Calculated properties

At the r²SCAN+rVV10 shifted to the HSE06 gap level, C<sub>14</sub>H<sub>18</sub>O<sub>7</sub> (P2<sub>1</sub>) shows an onset of direct absorption at 1 per μm of 5.63 eV, a computed onset above band gap of 0.02 eV, an onset of direct absorption at 10 per μm of 5.65 eV, a direct absorption at 589 nm of 0.00 per μm and an efficiency of an ideal solar cell 0.5 μm thick by direct absorption of 0.0 %.
At the r²SCAN level, KNaHfF<sub>6</sub> (P-31c) shows an electron mass (in the ab plane) of 0.63 m_e and an electron mass (along c) of 0.67 m_e.